Crystal  Symmetry  Case  Theory  Remark  Result
Fe6GeO8  R-3  start: HSE06  DFT (HSE06)  -  band gap of the HSE06 run from which G0W0 starts 2.54 eV
monoclinic FeRhO$_{6}$S  No. 14  -  r²SCAN+U+rVV10  -  volume 10.5 Å³ per atom
TiGeMoO6  Pc  -  r²SCAN+U  the magnetic order is undecided  largest atomic moment 1.11 μB; magnetisation 0.25 T; lead of parallel spins over the best other order 0.0 meV per magnetic atom
(130) orthorhombic Mg$_{10}$Bi$_{2}$Te$_{7}$ surface  No. 44  -  r²SCAN+rVV10  perhaps lowered by a distortion  surface energy 0.52 J/m²
Zr6Ta2WTc7C8  Pmm2  -  DFT (r2SCAN)  -  calculated band gap 0.00 eV
rhombohedral ordered Ba$_{0.2}$Ca$_{0.8}$Te  No. 166  -  r²SCAN+rVV10  -  density 4.55 g/cm³; energy above competing phases 19 meV/atom; cohesive energy 4.29 eV/atom
LaScSiO5  C2/c  -  DFT (r2SCAN)  -  density 4.52 g/cm³; cohesive energy 6.90 eV/atom
rhombohedral ScLa$_{3}$O$_{6}$  No. 148  -  DFT (r2SCAN)  -  volume 16.5 Å³ per atom
CdZn2BAs4  I-42m  -  r²SCAN+rVV10  -  shear modulus 10 GPa; Young's modulus 30 GPa
cubic OsZrTe  No. 216  -  DFT (r2SCAN)  -  calculated band gap 0.40 eV
tetragonal TiCuSbS$_{4}$  No. 122  -  r²SCAN+rVV10  -  energy above competing phases 12 meV/atom; cohesive energy 4.29 eV/atom
monoclinic RuBi$_{2}$O$_{5}$  No. 14  -  DFT (r2SCAN)  -  bulk modulus 75 GPa
triclinic V$_{8}$La$_{7}$O$_{24}$  No. 1  -  DFT (r2SCAN)  -  volume 11.9 Å³ per atom
trigonal In$_{3}$N  No. 156  -  DFT (r2SCAN)  -  density 7.03 g/cm³; cohesive energy 3.04 eV/atom
(10$\bar{1}$) monoclinic SnHgS surface  No. 11  -  r²SCAN+rVV10  -  surface energy 0.23 J/m²
tetragonal Ca$_{3}$Sb  No. 129  -  DFT (r2SCAN)  the magnetic order is undecided  largest atomic moment 0.07 μB; magnetisation 0.00 T; size of the spin polarisation at Fermi level 28 %